Simulation summary

compound  case  functional  remark  reaction barrier with respect to the adsorbed reactant [eV]  TS energy relative to separated reactants [eV]  transition-state energy relative to the adsorbed products [eV]
low-cristobalite SiO$_{2}$(101) with 4.9 F per nm²  ligand transfer F* + Htfac → tfac* + HF (tfac = trifluoroacetylacetonate), which hands tfac to a top Si atom (originally bonded to 3 O and 1 F), periodic surface cell, 1.63 nm² in area  RPBE//r2SCAN+rVV10  r2SCAN+rVV10 missed its lab check on barriers  1.60  1.87  0.06